Computed values

| Compound | Symmetry | System | Theory | Remark | Result |
|---|---|---|---|---|---|
| 6-layer stack of BN in Ab Bc Ab Ca Bc Ca stacking | - | stacking listed bottom to top, anions in uppercase | rev-vdW-DF2 | not checked against measurements | mean electrostatic potential at layer 2's atoms minus layer 1's (from the bottom) 157.2 mV; mean electrostatic potential at layer 3's atoms minus layer 2's (from the bottom) -134.0 mV; mean electrostatic potential at layer 4's atoms minus layer 3's (from the bottom) -141.9 mV; mean electrostatic potential at layer 5's atoms minus layer 4's (from the bottom) -138.0 mV; mean electrostatic potential at layer 6's atoms minus layer 5's (from the bottom) 102.9 mV |
| beta-Si3N4 | P63/m | C on Si's site next to a vacancy of N, on the N site with 3 Si neighbours at a mean 1.73 Å, net spin 1 μB at charge +2 and 0 μB at charge +1 | r²SCAN | one charge is never the lowest (negative U); one charge would lose its carrier to a band; such values missed their lab check | effective phonon energy (charge +2, along the +2/+1 configuration coordinate) 33 meV; relaxation energy (charge +1, from the geometry of charge +2) 1.63 eV; Huang Rhys factor (charge +1, from the geometry of charge +2) 32; effective phonon energy (charge +1, along the +2/+1 configuration coordinate) 46 meV; emission width at 0 K (electron capture at charge +2) 0.65 eV |